Calculated properties

aluminum replacing ruthenium at a Σ5 (310)[001] symmetrical tilt boundary in CsCl-structured RuAl, 1.18 solute atoms per nm²
functional: RPBE
remark: not checked against measurements
E_seg (best site, relative to the matching site in bulk RuAl, negative if bound): -0.98 eV